r2SCAN meta-GGA gives the Σ3 (112)[1-10] symmetric tilt CSL boundary in CsCl-type RhAl with Rh substituted by S (one segregated atom for every 0.87 nm² of boundary) (remark: not checked against measurements) a solute segregation energy to the energetically preferred site from a substitutional site in bulk RhAl (negative if bound) of -1.56 eV.